{"compound": "intermediate structure of antiparallel bilayer SnS₂ halfway between its AbC-AcB and AbC-BaC states", "system": "stacking order: bottom → top, anions: uppercase, doping: symmetric dual gate, carrier temperature: 300 K, geometry: fixed", "method": "LDA", "remark": "not checked against measurements", "electronic free energy relative to AbC AcB stacking with 3×10¹³ electrons per cm² [meV per unit cell]": 19.21}
{"compound": "intermediate structure of antiparallel bilayer ZrSe₂ halfway between its AbC-AcB and AbC-BaC states", "system": "stacking order: bottom → top, anions: uppercase, doping: symmetric dual gate, carrier temperature: 300 K, geometry: fixed", "method": "r2SCAN+rVV10", "remark": "not checked against measurements", "electronic free energy relative to AbC AcB stacking with 3×10¹³ electrons per cm² [meV per unit cell]": 12.69}